Mn2Rh3Sb in P-3m1 | r²SCAN+rVV10 | atomic volume 14.8 A^3/atom
BaCu2As2 in I4/mmm | r²SCAN | atomic volume 20.8 A^3/atom
CrCO3 in C2/c | r²SCAN+U | atomic volume 10.3 A^3/atom
cubic perovskite KUO3 | HSE06 | atomic volume 15.8 A^3/atom
YAgGa in C2/m | r²SCAN | atomic volume 21.0 A^3/atom
Tl2Mn3Se6 in C2/m | r²SCAN | atomic volume 24.8 A^3/atom
Rb2FeO2 in I4/mmm | r²SCAN | atomic volume 22.7 A^3/atom
Mn2Br3Cl in P-3m1 | PBE | atomic volume 26.0 A^3/atom